## α-cristobalite SiO2(101) with 4.9 Q³ silanols/nm², surface O atom (bonded to H and Si, and to Hf of the adsorbate; level with the adsorbate-free surface's top heavy atom) beside the adsorbed product of the step O-HfCl3* + glycol → O-HfCl2(OCH2CH2OH)* + HCl (earlier: HfCl4 binds at O-H and loses Cl as HCl), adsorbate coverage of 0.61 per nm²
HSE06 ΔSCF on r²SCAN+rVV10 geometries results
remark: its lab check passed, but had no case like this; the product may have lower forms
core-level O 1s binding energy (from the vacuum level of the adsorbate-free surface, calibrated to one measured line): 539.59 eV
core-level O 1s binding-energy shift (relative to the substrate's own line): 1.64 eV

## hydroxylated monoclinic HfO2(-111) surface (2.3 terminal OH/nm², 2.3 bridging OH/nm²), O atom (in F4HMoO; bonded to H and Mo, and to Hf of the surface) of the adsorbed product of the step O-MoF5* + H2O → O-MoF4(OH)* + HF (earlier: MoF6 binds at O-H and loses F as HF), adsorbate coverage of 0.76 per nm²
PBEsol ΔSCF on r²SCAN+rVV10 geometries results
remark: its lab check passed, but had no case like this; the product may have lower forms
core-level O 1s binding energy (from the vacuum level of the adsorbate-free surface, calibrated to one measured line): 537.64 eV
core-level O 1s binding-energy shift (relative to the substrate's own line): 2.29 eV